## Ta(CH3OH)(CH3O)(NH2)(ads) → Ta(CH3O)(NH2)(ads) + CH3OH(ads) on ε-TaN(10-11) (N termination)
rev-vdW-DF2 results
length of the breaking Ta-O bond in the transition state: 3.65 Å
imaginary frequency of the transition state (magnitude, rigid slab): 63 cm⁻¹
net Bader charge of the adsorbate at the transition state: 0.62 e
E_ZPE(TS) − E_ZPE(IS): -0.02 eV